| formula | space group | functional | result |
|---|---|---|---|
| AgSc$_4$S$_2$ | Cmcm | r2SCAN | plasma frequency 2.25 eV; rms Fermi velocity 2.82 ×10⁵ m/s; resistivity times mean free path 30.4 ×10⁻¹⁶ Ω m²; lowest plasma frequency 1.61 eV; highest plasma frequency 3.08 eV; resistivity times mean free path along best axis 18.5 ×10⁻¹⁶ Ω m² |
| Pt$_5$PdMg$_6$ | Cmmm | r2SCAN | plasma frequency 6.58 eV; rms Fermi velocity 11.4 ×10⁵ m/s; resistivity times mean free path 13.3 ×10⁻¹⁶ Ω m²; lowest plasma frequency 6.05 eV; highest plasma frequency 7.48 eV; resistivity times mean free path along best axis 10.1 ×10⁻¹⁶ Ω m² |
| RuNiLa$_2$B$_2$N$_2$ | P$\bar{4}$m2 | r2SCAN | plasma frequency 3.56 eV; rms Fermi velocity 5.20 ×10⁵ m/s; resistivity times mean free path 21.0 ×10⁻¹⁶ Ω m²; lowest plasma frequency 3.20 eV; highest plasma frequency 3.73 eV; resistivity times mean free path along best axis 18.4 ×10⁻¹⁶ Ω m² |
| UAgYS$_4$ | Imma | r2SCAN+rVV10 | plasma frequency 0.33 eV; rms Fermi velocity 1.19 ×10⁵ m/s; resistivity times mean free path 611 ×10⁻¹⁶ Ω m²; lowest plasma frequency 0.32 eV; highest plasma frequency 0.34 eV; resistivity times mean free path along best axis 546 ×10⁻¹⁶ Ω m² |
| MnZr$_3$ | P4/mmm | r2SCAN | plasma frequency 3.61 eV; rms Fermi velocity 3.26 ×10⁵ m/s; resistivity times mean free path 13.3 ×10⁻¹⁶ Ω m²; lowest plasma frequency 2.58 eV; highest plasma frequency 4.03 eV; resistivity times mean free path along best axis 10.7 ×10⁻¹⁶ Ω m² |
| Rh$_2$Sb | Fm$\bar{3}$m | r2SCAN | plasma frequency 5.83 eV; rms Fermi velocity 7.64 ×10⁵ m/s; resistivity times mean free path 11.4 ×10⁻¹⁶ Ω m² |
| Au$_2$PtMg | P4/mmm | r2SCAN | plasma frequency 5.42 eV; rms Fermi velocity 10.5 ×10⁵ m/s; resistivity times mean free path 18.1 ×10⁻¹⁶ Ω m²; lowest plasma frequency 4.31 eV; highest plasma frequency 5.89 eV; resistivity times mean free path along best axis 15.2 ×10⁻¹⁶ Ω m² |
| GaPd$_6$Sr$_2$P | R$\bar{3}$m | r2SCAN | plasma frequency 0.78 eV; rms Fermi velocity 3.16 ×10⁵ m/s; resistivity times mean free path 332 ×10⁻¹⁶ Ω m²; lowest plasma frequency 0.73 eV; highest plasma frequency 0.80 eV; resistivity times mean free path along best axis 310 ×10⁻¹⁶ Ω m² |
| PuYbGe$_2$O$_7$ | C2 | r2SCAN+U | plasma frequency 0.23 eV; rms Fermi velocity 0.21 ×10⁵ m/s; resistivity times mean free path 214 ×10⁻¹⁶ Ω m²; lowest plasma frequency 0.11 eV; highest plasma frequency 0.36 eV; resistivity times mean free path along best axis 94.7 ×10⁻¹⁶ Ω m² |
| CuNiSe4 | C2/m | r2SCAN | plasma frequency 4.57 eV; rms Fermi velocity 6.26 ×10⁵ m/s; resistivity times mean free path 15.6 ×10⁻¹⁶ Ω m²; lowest plasma frequency 3.54 eV; highest plasma frequency 5.10 eV; resistivity times mean free path along best axis 12.9 ×10⁻¹⁶ Ω m² |
| PtSrGe$_3$ | I4mm | r2SCAN | plasma frequency 4.74 eV; rms Fermi velocity 7.75 ×10⁵ m/s; resistivity times mean free path 17.9 ×10⁻¹⁶ Ω m²; lowest plasma frequency 4.18 eV; highest plasma frequency 5.00 eV; resistivity times mean free path along best axis 16.8 ×10⁻¹⁶ Ω m² |
| Ca8AuSn2 | C2/m | r2SCAN | plasma frequency 1.99 eV; rms Fermi velocity 3.54 ×10⁵ m/s; resistivity times mean free path 46.8 ×10⁻¹⁶ Ω m²; lowest plasma frequency 1.63 eV; highest plasma frequency 2.17 eV; resistivity times mean free path along best axis 40.1 ×10⁻¹⁶ Ω m² |
| TlPd$_6$Pa | P4/mmm | r2SCAN | plasma frequency 2.27 eV; rms Fermi velocity 4.95 ×10⁵ m/s; resistivity times mean free path 49.2 ×10⁻¹⁶ Ω m²; lowest plasma frequency 1.57 eV; highest plasma frequency 2.55 eV; resistivity times mean free path along best axis 40.0 ×10⁻¹⁶ Ω m² |
| InAg$_3$Zr | Cmcm | r2SCAN | plasma frequency 3.86 eV; rms Fermi velocity 5.73 ×10⁵ m/s; resistivity times mean free path 20.7 ×10⁻¹⁶ Ω m²; lowest plasma frequency 2.89 eV; highest plasma frequency 4.63 eV; resistivity times mean free path along best axis 14.8 ×10⁻¹⁶ Ω m² |
| Ag$_3$PtMg$_6$ | P2$_1$/m | r2SCAN | plasma frequency 6.10 eV; rms Fermi velocity 9.51 ×10⁵ m/s; resistivity times mean free path 13.3 ×10⁻¹⁶ Ω m²; lowest plasma frequency 5.55 eV; highest plasma frequency 6.66 eV; resistivity times mean free path along best axis 11.3 ×10⁻¹⁶ Ω m² |
| VRh2Zn | Fm-3m | r2SCAN | plasma frequency 2.58 eV; rms Fermi velocity 2.42 ×10⁵ m/s; resistivity times mean free path 20.4 ×10⁻¹⁶ Ω m²; spin polarisation of current 38 % |
| CaCu4Au8 | I4/mmm | r2SCAN | plasma frequency 5.43 eV; rms Fermi velocity 8.37 ×10⁵ m/s; resistivity times mean free path 15.0 ×10⁻¹⁶ Ω m²; lowest plasma frequency 4.80 eV; highest plasma frequency 5.72 eV; resistivity times mean free path along best axis 13.9 ×10⁻¹⁶ Ω m² |
| La8Pt5Au | I-4 | r2SCAN | plasma frequency 1.55 eV; rms Fermi velocity 1.64 ×10⁵ m/s; resistivity times mean free path 37.2 ×10⁻¹⁶ Ω m²; lowest plasma frequency 1.48 eV; highest plasma frequency 1.58 eV; resistivity times mean free path along best axis 36.9 ×10⁻¹⁶ Ω m² |
| Ni$_2$Co | Pnma | r2SCAN | plasma frequency 6.06 eV; rms Fermi velocity 4.84 ×10⁵ m/s; resistivity times mean free path 9.63 ×10⁻¹⁶ Ω m²; lowest plasma frequency 5.90 eV; highest plasma frequency 6.29 eV; resistivity times mean free path along best axis 8.42 ×10⁻¹⁶ Ω m² |
| RhNi$_6$Fe$_2$ | C2/m | r2SCAN | plasma frequency 5.05 eV; rms Fermi velocity 3.99 ×10⁵ m/s; resistivity times mean free path 11.2 ×10⁻¹⁶ Ω m²; lowest plasma frequency 4.64 eV; highest plasma frequency 5.51 eV; resistivity times mean free path along best axis 9.86 ×10⁻¹⁶ Ω m² |
| ZnEuPH | P6$_3$mc | r2SCAN | plasma frequency 1.03 eV; rms Fermi velocity 2.09 ×10⁵ m/s; resistivity times mean free path 117 ×10⁻¹⁶ Ω m²; lowest plasma frequency 1.02 eV; highest plasma frequency 1.04 eV; resistivity times mean free path along best axis 113 ×10⁻¹⁶ Ω m² |
| Cr$_3$Mn$_3$Se$_8$ | R$\bar{3}$m | r2SCAN | plasma frequency 1.34 eV; rms Fermi velocity 2.80 ×10⁵ m/s; resistivity times mean free path 88.1 ×10⁻¹⁶ Ω m²; lowest plasma frequency 0.93 eV; highest plasma frequency 1.50 eV; resistivity times mean free path along best axis 70.7 ×10⁻¹⁶ Ω m² |
| Mo$_2$WV$_2$ | C2/m | r2SCAN | plasma frequency 5.64 eV; rms Fermi velocity 5.76 ×10⁵ m/s; resistivity times mean free path 9.70 ×10⁻¹⁶ Ω m²; lowest plasma frequency 5.25 eV; highest plasma frequency 5.97 eV; resistivity times mean free path along best axis 8.94 ×10⁻¹⁶ Ω m² |
| Zn$_3$Pt$_7$ | C2/m | r2SCAN | plasma frequency 3.85 eV; rms Fermi velocity 3.65 ×10⁵ m/s; resistivity times mean free path 13.9 ×10⁻¹⁶ Ω m²; lowest plasma frequency 3.37 eV; highest plasma frequency 4.34 eV; resistivity times mean free path along best axis 10.9 ×10⁻¹⁶ Ω m² |